| compound | symmetry | case | theory | remark | highest zone-center phonon frequency [cm-1] |
|---|---|---|---|---|---|
| Ta4CN | I-4m2, #119 | - | SevenNet-l3i5 (machine-learned potential) | without LO-TO splitting | 653 |
| PbGe4C | I-4m2 | at 3 GPa | r2SCAN | without LO-TO splitting | 480 |
| Sr2Li2CoO2S2 | I4/mmm, #139 | uniaxial strain ε = -0.75% along [001] | PBEsol | without LO-TO splitting | 563 |
| Au2SiTe3 | Cmc2_1, #36 | - | rVV10 | without LO-TO splitting | 346 |
| TiMoSi2 | Pmn2_1, #31 | - | SevenNet-0 (machine-learned potential) | without LO-TO splitting | 394 |
| Be2CdZnTe2Se2 | Pmm2 | - | PBEsol | without LO-TO splitting | 472 |
| Mg2Pd3Sb | P-3m1, #164 | -2.4% equibiaxial strain in (0001) | PBEsol | without LO-TO splitting | 285 |
| Ba4Te3S | Pm-3m, #221 | - | PBEsol | without LO-TO splitting | 118 |
| ZrIr2Zn | P4/mmm, #123 | +0.75% equibiaxial strain in (110) | r2SCAN | without LO-TO splitting | 220 |
| ScAlN2 | Pmn21 | - | PBEsol | without LO-TO splitting | 693 |
| CuAl2-type Ta2Ni | I4/mcm | -1.5% biaxial strain in the (001) plane | EAM (force field) | without LO-TO splitting | 292 |
| CsCl-type rhodium aluminide | - | -1% equibiaxial strain in (110) | PBEsol | without LO-TO splitting | 310 |
| BeCdSn2As4 | I-4, #82 | - | r2SCAN | without LO-TO splitting | 473 |
| BeMg3S4 | I-42m | - | r2SCAN | without LO-TO splitting | 489 |
| SnGe3O4 | P1, #1 | +2.25% biaxial strain in (001), no Poisson relaxation | r2SCAN+rVV10 | without LO-TO splitting | 584 |
| HfIn2Al | I-4m2, #119 | - | PBEsol | without LO-TO splitting | 221 |
| TiTaCo2Si2 | Amm2, #38 | -3.6% equibiaxial strain in (010) | PBEsol | without LO-TO splitting | 422 |
| Ga3AlN4 | R3m | - | PBEsol | without LO-TO splitting | 763 |
| SrMgAgSn2 | I-4m2, #119 | uniaxial strain ε = -3% along [001] | PBEsol | without LO-TO splitting | 244 |
| BaMg2Cu2 | I4/mmm | -0.75% uniaxial strain along [001] | SG4 | without LO-TO splitting | 249 |
| Cd2Hg2SSeTe2 | Cmm2, #35 | - | PBEsol | without LO-TO splitting | 247 |
| B3N2P | Imm2, #44 | -1.5% equibiaxial strain in (100) | r2SCAN | without LO-TO splitting | 1053 |
| Cs2CdCl2Br2 | I4/mmm, #139 | - | r2SCAN+D3(BJ) | without LO-TO splitting | 221 |
| HgZn2SSe2 | Cm, #8 | - | PBEsol | without LO-TO splitting | 299 |